Q: What does PBEsol give for Pb substituting for Sn in MnCoSn2 in Fm-3m (6.25% Pb) (remark: not the ground state)?
A: The density of electronic states g(E) within roughly 0.4 eV on either side of the Fermi level is 1.137 states/eV per atom, the DOS spin polarization near EF is -42.86 %, the total spin moment ms of the cell is 22.81 μ_B and the max. atomic spin moment ms is 2.677 μ_B.